{"compound": "Sn2BiScSe2S3", "space_group": "Cm, monoclinic", "method": "GGA-PBEsol", "calculated Eg (direct) [eV]": 0.540}
{"compound": "SnH2F2", "space_group": "C2/c", "method": "DFT-LDA", "calculated Eg (direct) [eV]": 4.962}